{"formula": "CuTi5", "sg": "P4/mmm, #123", "xc": "r²SCAN", "mass density [g/cm^3]": 5.151, "nearest-neighbor distance averaged over all atoms [angstrom]": 2.778, "lattice constant a [angstrom]": 2.897, "c lattice constant [angstrom]": 11.63, "mean distance between the titanium site and the 14 closest atoms [angstrom]": 3.012}
{"formula": "rubidium tellurate", "sg": "I4/mmm, #139", "xc": "HSE", "K0 [GPa]": 57}
{"formula": "BiPdOs", "sg": "F-43m, #216", "xc": "optB88-vdW", "remark": "without LO-TO splitting", "top zone-centre optical mode [1/cm]": 163}
{"formula": "Mo2W2S7Se", "sg": "P3m1, #156", "case": "(0001) in-plane biaxial strain of -0.75%", "xc": "rVV10", "lowest q = 0 optical phonon frequency ν_opt (minus sign if imaginary) [1/cm]": 16.86}
{"formula": "Ga2InP3", "sg": "I-4m2, #119", "case": "under 4 GPa", "xc": "HSE", "theoretical direct band gap [eV]": 2.249}
{"formula": "Hg2Cd2SeTe3", "sg": "R3m, #160", "xc": "GGA-PBEsol", "K0 [GPa]": 44}
{"formula": "Mg2BeHgZn2S6", "sg": "C2", "xc": "r²SCAN", "enthalpy of formation [eV atom⁻¹]": -1.11}
{"formula": "Zn2Ir4TiHf", "sg": "P4/mmm, #123", "xc": "PET-OMat-S (machine-learned potential)", "cell volume per atom [Å3/atom]": 15.1}
{"formula": "ZnHg3CdS5", "sg": "R3m, #160", "xc": "Stillinger-Weber (force field)", "Voigt–Reuss–Hill shear modulus [GPa]": 29.57, "E_VRH [GPa]": 78.36, "elastic stiffness c11 [GPa]": 117.9, "elastic stiffness c12 [GPa]": 53.37, "elastic stiffness c13 [GPa]": 51.39, "elastic stiffness c33 [GPa]": 122.6}
{"formula": "Tl2CdZnF6", "sg": "Fm-3m", "xc": "HSE", "cell volume per atom [Å3/atom]": 15.9}
{"formula": "InNi4Ge3", "sg": "Im-3m, #229", "case": "same cell size and shape as Ni4AlGe3", "xc": "GGA-PBEsol", "density of states within about 0.2 eV of the Fermi energy [states/eV per atom]": 0.416, "maximum atom-resolved spin moment [μ_B]": 0.000}
{"formula": "LaNiBi", "sg": "P63/mmc", "case": "on the lattice of LaNiSb", "xc": "r²SCAN", "density of states within about 0.2 eV of the Fermi energy [states/eV per atom]": 0.456, "maximum atom-resolved spin moment [μ_B]": 0.000}